DFT results

According to r2SCAN+rVV10, Cs2AuSbCl6 [Fm-3m] has a ρ_calc of 4.44 g/cm³, an energy above the convex hull of competing phases of 87 meV atom⁻¹ and a crystal binding energy relative to isolated atoms of 3.05 eV per atom. According to r2SCAN+rVV10, BaMgHgP2 [P3m1] has a theoretical electronic band gap of 0.33 eV.